Calculated properties

LDA run on Hf₃TiIn (Imm2), +2% uniaxial strain parallel to [100] finished: density of electronic states g(E) within roughly 0.2 eV on either side of the Fermi level = 1.128 states/eV per atom, E_strain = 0.948 meV per atom, tension-positive uniaxial stress = 1.145 GPa